Compound & Space group & Theory & Result \\
\hline
WTaS2Se2 & No. 156 & LDA & density of electronic states g(E) within roughly 0.4 eV on either side of the Fermi level 0.349 states/eV per atom \\
Ni3LaBa2O7 & No. 47 & optB88-vdW & density of electronic states g(E) within roughly 0.4 eV on either side of the Fermi level 0.623 states/eV per atom; spin polarisation in the vicinity of the Fermi level -34.11 %; maximum atom-resolved spin moment 0.616 Bohr magnetons \\